The Hᵢ–As_Ga complex in GaAs (charge -1, atom: As with 3 Ga at 2.41 Å and 1 As at 2.96 Å, 3.0 Å from the defect) was studied in r2SCAN meta-GGA, where its Bader charge of As (ground state) equals -0.61 e and its change in the Bader charge of As (from the perfect crystal) equals 0.06 e.